First-principles data

Compound  Space group  System  Theory  Remark  Result
Hf6CN  P-31c, No. 163  point defect Cl_C, 25% Cl  DFT (LDA)  -  density of states within about 0.4 eV of the Fermi level 0.669 states/eV per atom
TiIr4Zn2Ga  P4/mmm  Mo substituting for Ti, 1 in 4  r2SCAN+SOC  -  substitution energy 2.6 eV
Cu3Au-type Pt3Sn  -  (311) face, 7.2 Å film  DFT (LDA)  -  density of states within about 0.2 eV of the Fermi level 0.723 states/eV per atom
Mo3S3Se2Te  P1, No. 1  point defect V_Mo[0] (next to 2 S, 2 Se and 2 Te), 36-atom cell, from the pure elements  rVV10  doubtful: it relaxed to a cell whose proportions differ from the given one's by over 8%  formation energy 4.5 eV
CdSn4Te5  I4, No. 79  -  TASK  -  density of states within about 0.2 eV of the Fermi level 0.078 states/eV per atom
CaLaNi4Ge2  P-6m2, No. 187  -  r2SCAN+rVV10  doubtful: it includes the strain energy of another functional's geometry  formation energy -0.5 eV per atom
ScAuIn  P-6m2  (11-20) surface, 11.6 Å film  DFT-PBEsol  -  computed band gap 0.0 eV
Rh3Cu  I4/mmm, No. 139  -  DFT-HSE06  -  computed band gap 0.0 eV
Ni5Cu  P4/mmm, No. 123  -  DFT-PBEsol  -  magnetic moment 0.5 μB per atom
Na2H6PtO6  P-3  Sr substituting for Na, 25% Sr  LMBJ  -  net spin moment of the cell 1 μB; largest spin moment on one atom 0.641 μB
In3N2P  Imm2, No. 44  (100) face, 7.4 Å film  r2SCAN+D4  -  surface energy 1.1 J/m²
LaAuZn2Si  Imm2, No. 44  (010) face, 12.7 Å film  DFT-HSE06  -  work function 3.7 eV
LiAg3Cl4  I-42m, No. 121  point defect S_Cl, 6.25% S  DFT-PBEsol  doubtful  net spin moment of the cell 0.333 μB; largest spin moment on one atom 0.087 μB
Co3Ni2  R-3m, No. 166  -  PBEsol+DMFT  -  largest lasting moment of a d shell in the paramagnet 0.758 μB; largest instantaneous moment of a d shell 1.616 μB; mass enhancement of the quasiparticles 2.106
TiSiC2  R3m, No. 160  vanadium at the titanium position (site 2 of 2), 1 in 8  DFT-r2SCAN  -  lattice constant a 3.175 Å; lattice constant c 31.89 Å; mean distance from the doped site to its 4 nearest neighbours 1.927 Å; change in volume per atom -0.937 %
In3Te4  R-3m, No. 166  point defect Nb_In (site 1 of 2), 1 in 12  DFT-r2SCAN  -  density of states within about 0.4 eV of the Fermi level 0.418 states/eV per atom
B3PAsSb  Cm, No. 8  (010) face, 8.5 Å film  SCAN  doubtful: it includes the strain energy of another functional's geometry  surface energy 1.5 J/m²
Mg6InGa5  C2/m, No. 12  point defect V_Ga[0] (site 3 of 3), 24-atom cell  DFT-r2SCAN  -  mean outward shift of the defect site's first shell of neighbours -0.001 Å; largest shift of a host atom 0.217 Å
FrAgF5  C2/m, No. 12  (100) face, 13.3 Å film  HISS  -  density of states within about 0.2 eV of the Fermi level 0.059 states/eV per atom
Nb3MnS6  P6_322, No. 182  -  PBEsol+DMFT  -  largest lasting moment of a d shell in the paramagnet 4.233 μB; largest instantaneous moment of a d shell 4.306 μB
Sc5In2Al  I4/mmm  (100) surface, 8.9 Å film  r2SCAN+D3(BJ)-ATM  -  surface energy 1.3 J/m²
MnTiF6  Fm-3m  O substituting for F, 1 in 24  r2SCAN+rVV10  -  substitution energy 1.9 eV
Ti4Fe3Pd  P4/mmm, No. 123  point defect V_Fe[0] (site 3 of 3), 32-atom cell, from the pure elements  r2SCAN+rVV10  doubtful: it includes the strain energy of another functional's geometry  formation energy 1.5 eV
Rb2CaZn2S4  C2/m, No. 12  (010) face, 4.0 Å film  DFT-r2SCAN  -  ionization energy 4.6 eV